crystal & space group & theory & remark & formation enthalpy [eV/atom] & experiment \\
\hline
monoclinic CaMg3Zn intermetallic & P2_1/m & PET-MAD-S 1.6 (machine-learned potential) & - & -0.1 & - \\
PdNb2S3Se3 & Cm & r²SCAN+D3(BJ) & - & -0.9 & - \\
Al2B6N5P3 & P3m1 & PET-OMat-S (machine-learned potential) & - & -0.5 & - \\
Ge3Si2C & P3m1 & PET-MAD-S 1.6 (machine-learned potential) & - & 0.4 & - \\
trigonal MgLaNi2Ga2 intermetallic & P-3m1 & TM & doubtful: it includes the strain energy of another functional's geometry & -0.5 & - \\
BaCu2GeSe4 & P3121 & r²SCAN & - & -0.8 & - \\
trigonal GeSe2 & P3_121 & HSE06 & - & -0.2 & GeSe2 (phase not stated): formation enthalpy = -93.2 kJ/mol (single crystal, 298.15 K, mean of two discrepant calorimetric methods, uncertainty 12 kJ/mol, fluorine combustion) \\
orthorhombic In2Ir2PdTi3Zn & Amm2 & MS-PBEl & - & -0.6 & - \\
ZnGeN2 & I-42d & GGA-PBEsol & doubtful: two programs disagree under PBEsol & -0.3 & - \\
tetragonal CaPt2Ga2 intermetallic & P4/nmm & PET-MAD-S 1.6 (machine-learned potential) & - & -0.9 & - \\
rhombohedral RuPt2Al4 intermetallic & R-3m & GGA-PBEsol & - & -0.9 & - \\
orthorhombic Sr2Si3 (strontium silicide) & Cmcm & LAK & doubtful: it includes the strain energy of another functional's geometry & -0.3 & - \\
Co2Pt3Ni2 & R3m & GGA-PBEsol & - & 0.0 & - \\
SrPt2In2 & P21/m & r²SCAN & - & -0.8 & - \\
hexagonal Ge2SiTa3V3 & P-62m & GGA-PBEsol & - & -0.5 & - \\
orthorhombic AlGaNP & Pmn2_1 & r²SCAN & - & -0.5 & - \\